m-HfO2 (-111) slab in vacuum (P21/c, 6 cation layers), with 2 adsorbed H2O per face in a 44 Å² surface unit cell by r2SCAN+rVV10 (remark: not checked against measurements) => mean bond length of OH bound to 2 cations (at the surface) 2.19 Å, mean Bader charge of OH bound to 2 cations (at the surface) -0.69 e, mean bond length of H2O bound to 1 cation (at the surface) 2.27 Å, mean Bader charge of H2O bound to 1 cation (at the surface) 0.02 e
isolated GeO2(100) slab of 6 cation planes built from the α-PbO2-like Pbcn phase, 1 adsorbed HF per face per 25 Å² surface unit cell, indices based on a 4.3 × 5.3 × 4.8 Å unit cell by r2SCAN+rVV10 (remark: not checked against measurements) => mean bond length of OH bound to 2 cations (at the surface) 1.91 Å, mean Bader charge of OH bound to 2 cations (at the surface) -0.57 e